First-principles data

Calculations on an O atom (neighbours In at 2.10 Å (which has 5 O), In at 2.15 Å (3 O), In at 2.20 Å (6 O); 3.15 Å from the defect) at an O vacancy (charge 0; the missing O was bonded to 3 In; nearest metals In at 1.6 Å, In at 2.0 Å, In at 2.4 Å, Zn at 3.1 Å and In at 3.5 Å) in amorphous In-Zn oxide (In:Zn = 2:1) (1 eV broadening, energy scale calibrated to ZnO's measured peak) with LAK with a full core hole on r²SCAN geometries (remark: such values missed their lab check; a learned potential made the glass) yield an O K-edge XANES onset energy at σ = 0.25 Mb of 530.87 eV, an O K-edge XAS intensity-weighted average energy (IWAE, 528–548 eV) of 537.95 eV, an O K-edge NEXAFS peak position (1st of 4) of 532.5 eV, an energy of the 2nd of 4 maxima in the oxygen K-edge X-ray absorption spectrum of 535.0 eV, an oxygen K-edge NEXAFS peak position (3rd peak out of 4) of 537.2 eV and a X-ray absorption peak energy E<sub>p</sub> (O K edge, 4th of 4 peaks) of 542.4 eV.